First-principles data

[RPBE] hexagonal manganese germanide Mn₅Ge₃ (P6₃/mcm), (0001) surface: adsorption energy of H by RPBE = -0.57 eV, adsorption energy of OH by RPBE = -0.76 eV, adsorption energy of H less that of OH by RPBE = 0.19 eV
[RPBE] orthorhombic hafnium niobium carbide HfNb₂C₂ (Immm), (1 0 3) surface: adsorption energy of H by RPBE = -0.74 eV
[RPBE] rhombohedral ordered MgSe₀.₇₅S₀.₂₅ (R3m), (112̄0) surface: adsorption energy of H by RPBE = 1.91 eV
[RPBE] monoclinic Hf₈C₄N₃ (C2/m): adsorption energy of H by RPBE = -0.512 eV
[RPBE] tetragonal Nb-Pd-Ag compound NbPd₆Ag (P4/mmm), (0 0 1) surface: adsorption energy of H by RPBE = -0.34 eV
[RPBE] cubic neodymium selenide Nd₇Se₈ (Fm3̄m), (1 0 0) surface: adsorption energy of H by RPBE = 0.24 eV
[RPBE] tetragonal Mg-Tc compound Mg₅Tc₂ (I4/mmm), (0 0 1) surface: adsorption energy of H by RPBE = -0.20 eV
[RPBE] rhombohedral Ba-Mg compound Ba₂Mg₁₇ (R3̄m), (101̄1) surface: adsorption energy of H by RPBE = -0.21 eV, adsorption energy of S by RPBE = -2.27 eV, adsorption energy of H less that of S by RPBE = 2.05 eV
[RPBE] orthorhombic Ca-Au-Sn compound CaAuSn (Imm2), (0 1 0) surface, slab: large: adsorption energy of H by RPBE = -0.269 eV
[RPBE] monoclinic Dy-U-Ru compound Dy₃U₂Ru₄ (C2/m), (3 1 0) surface: adsorption energy of H by RPBE = -0.69 eV, adsorption energy of CO by RPBE = -1.594 eV, adsorption energy of H less that of CO by RPBE = 0.91 eV
[RPBE] monoclinic Pt₃Si, (1 1 0) surface: adsorption energy of H by RPBE = -0.421 eV, adsorption energy of CO by RPBE = -1.57 eV, adsorption energy of H less that of CO by RPBE = 1.15 eV
[RPBE] hexagonal Eu-Zn-Sn compound Eu₂ZnSn₃ (P6₃/mmc), (101̄4) surface: adsorption energy of H by RPBE = -0.63 eV